Simulation summary

crystal  symmetry  system  functional  remark  result
Mn4RhPt  F-43m  -  SCAN  not the ground state; doubtful: it includes the strain energy of another functional's geometry  formation energy 0.10 eV/atom
C10H6N4O4  Fmmm  -  r2SCAN+D3(BJ)  -  lowest optical phonon at the zone centre (negative if imaginary) 87.20 cm⁻¹
Cs3K2AgSb2  R-3m  -1.2% (10-10) biaxial strain  r2SCAN meta-GGA  -  mean electron effective mass 0.21 m_e
trirutile WV2O6  -  -  r2SCAN meta-GGA  -  net magnetic moment 0.44 μB/atom
Cu8Ga  I4/mmm  -  r2SCAN+SOC  -  volume 11.8 Å³/atom
NaSnF2I  P21/m  -  PET-MAD-S 1.6 (machine-learned potential)  -  volume 23.2 Å³/atom
TiTaCr4  F-43m  -  SevenNet-0 (machine-learned potential)  -  formation energy -0.24 eV/atom
Ag2MgSnSe2Te2  C2  -  HSE06 hybrid DFT  -  mean electron effective mass 0.13 m_e
Sc3GaAl3P7  R3m  -  HSE06 hybrid DFT  -  density 2.626 g/cm³; mean distance to the nearest neighbour 2.418 Å; lattice constant a 3.957 Å; lattice constant c 70.29 Å; mean distance from the Sc site to its 4 nearest neighbours 2.533 Å
La6GaPb2  Amm2  -  HSE06 hybrid DFT  -  density of states within about 0.2 eV of the Fermi level 0.840 states/eV per atom
Sr2Pt4AgSb3  P-4m2  -4.5% uniaxial strain along [001]  DFT (PBEsol)  -  density of states within about 0.2 eV of the Fermi level 0.383 states/eV per atom; uniaxial stress, positive in tension -2.827 GPa
Ag12In3Sn  P4/mmm  -  PET-OMat-S (machine-learned potential)  -  volume 19.1 Å³/atom